## orthorhombic Ge3SiO8 [Cmmm, orthorhombic]
AFQMC on the volume (against r2SCAN) results
correction by AFQMC to the volume: 0.1 %

## tetragonal Lu2BeO4 [I4/mmm, tetragonal]
AFQMC on the volume (against r2SCAN) results
correction by AFQMC to the volume: 2.1 %